Simulation summary

* NbWSe4 in P-6m2, neutral W vacancy, 24-atom cell: LDA (remark: doubtful) density of states within about 0.4 eV of the Fermi energy 0.761 states/eV per atom
* cubic MgIrAl2 in Fm-3m, Mg(Al)[0] defect, 32-atom cell: PBE (remark: doubtful) density of states within about 0.4 eV of the Fermi energy 0.263 states/eV per atom
* Ga3AlN4 in P3m1, C substituting for N (site 3 of 4), 1 in 16: PBE computed widest band gap in the vicinity of the Fermi level 1.849 eV, computed E_gap (HOMO-LUMO) 0.000 eV [experimental value: Al0.25Ga0.75N (alloy): optical gap 4.2 eV (film, nanostructure, 10 K, approximate absorption edge, waveguide layer in GaN quantum dot heterostructure, photoluminescence excitation)]
* GaAl5P3As3 in P3m1, Zn substituting for Al (site 3 of 5), 1 in 20: PBEsol substitution energy 1.20 eV
* trigonal YScAlN3 in P3m1, S(N) defect (next to 3 Al and 3 Sc), 1 in 12: PBE unit cell dimension a 3.251 Å, c lattice constant 7.910 Å, avg. dopant–NN distance (6 neighbors) 2.418 Å, relative change in mean atomic volume 4.465 %
* ZrTi3Te4P2, V(Ti)[0] defect (site 3 of 3) in a sheet, 20-atom cell, from the pure elements: PET-MAD-S 1.6 (machine-learned potential) formation energy E_f 3.71 eV
* monoclinic KRb3Pd6Te8 in C2: PBE formation energy from the elements -0.64 eV atom⁻¹
* monoclinic ordered W0.5Mo0.5S2 in Cm, sheet, 1 layer: r²SCAN+D3(BJ) formation energy from the elements -0.94 eV atom⁻¹